Computed values

Calculations on a Ga atom (bonded to 4 O at 1.82 to 1.90 Å) in amorphous InGaZnO₄ cooled from the melt at 270 K/ps (defect-free, quenched sample 3) with r2SCAN meta-GGA (remark: such values missed their lab check; a learned potential made the glass; the sign means little, as η is near 1) yield a quadrupole coupling C_Q of ⁷¹Ga of 11.9 MHz and a field-gradient asymmetry η of 0.99.